Simulation summary

At the DFT-r2SCAN level, SnIn$_4$S$_4$ (space group Pa$\bar{3}$, #205) shows a G of 18 GPa and a tensile modulus of 44 GPa.

At the r2SCAN+rVV10 level, SnSb2Te3 (space group P-3m1) shows a G of 8 GPa and a tensile modulus of 24 GPa.

According to DFT-r2SCAN, Cu3AsS4 (space group Pmn21) has a G of 37 GPa and a tensile modulus of 96 GPa. In the lab, Cu3AsS4 (phase not stated) shows a shear modulus of 47.5 GPa (298 K, ultrasound) and a Young's modulus of 132 GPa (298 K).

According to r2SCAN+rVV10, InAsO$_3$ (space group R3m, #160) has a G of 26 GPa and a tensile modulus of 70 GPa.

According to DFT-r2SCAN, TiSrGeO$_5$ (space group P2$_1$/c, #14) has a G of 48 GPa and a tensile modulus of 126 GPa.

According to DFT-r2SCAN, Sc$_4$SiS$_2$ (space group C2/m, #12) has a G of 48 GPa and a tensile modulus of 119 GPa.

According to DFT-r2SCAN, Y$_3$Te$_3$S (space group I4$_1$32, #214) has a G of 32 GPa and a tensile modulus of 78 GPa.

At the DFT-r2SCAN level, Al2CS (space group I-42d) shows a G of 75 GPa and a tensile modulus of 186 GPa.

At the DFT-r2SCAN level, Co7Pd6 (space group R-3m) shows a G of 68 GPa and a tensile modulus of 184 GPa.

At the DFT-r2SCAN level, Be$_4$Ru (space group Cmcm, #63) shows a G of 125 GPa and a tensile modulus of 302 GPa.

At the r2SCAN+rVV10 level, ScNiGe (space group Pnma) shows a G of 71 GPa and a tensile modulus of 182 GPa.

According to r2SCAN+rVV10, InSiS$_3$ (space group P$\bar{3}$1m, #162) has a G of 20 GPa and a tensile modulus of 51 GPa.

At the r2SCAN+U level, Cr$_2$CuBa$_2$F$_{14}$ (space group C2/c, #15) shows a G of 13 GPa and a tensile modulus of 36 GPa.

According to DFT-PBEsol, Mo$_2$Ti$_2$C$_3$ (space group C2/m, #12) has a G of 163 GPa and a tensile modulus of 401 GPa.

According to DFT-r2SCAN, Mg$_2$BaGe$_2$ (space group I4/mmm, #139) has a G of 40 GPa and a tensile modulus of 94 GPa.

At the DFT-r2SCAN level, MnOs (space group Pm-3m) shows a G of 141 GPa and a tensile modulus of 359 GPa.

At the DFT-r2SCAN level, GaCo$_8$Hf$_3$ (space group R3m, #160) shows a G of 57 GPa and a tensile modulus of 154 GPa.

At the r2SCAN+rVV10 level, Ga$_3$Rb (space group I$\bar{4}$m2, #119) shows a G of 30 GPa and a tensile modulus of 72 GPa.

According to DFT-r2SCAN, BaPt4As6 (space group C2/c) has a G of 62 GPa and a tensile modulus of 159 GPa.

At the DFT-r2SCAN level, Al$_3$Cu$_7$Pr$_2$ (space group P2/m, #10) shows a G of 53 GPa and a tensile modulus of 137 GPa.

At the DFT-r2SCAN level, LaMg3Ga2 (space group C2/m) shows a G of 35 GPa and a tensile modulus of 86 GPa.

At the DFT-r2SCAN level, Cd3TeS2 (space group Cc) shows a G of 16 GPa and a tensile modulus of 44 GPa.

According to DFT-r2SCAN, AlInSrTe$_4$ (space group P4/nbm, #125) has a G of 14 GPa and a tensile modulus of 36 GPa.

According to DFT-r2SCAN, La2MoN3 (space group Immm) has a G of 80 GPa and a tensile modulus of 205 GPa.